DFT results

According to GGA-PBEsol, tetragonal Ba₂CrNiO₆ in #123 has a volume per atom of 12.4 A^3/atom.

According to GGA-PBEsol, ZrTiO4 in Cmmm (+2.25% uniaxial strain along [010]) has a volume per atom of 11.7 A^3/atom.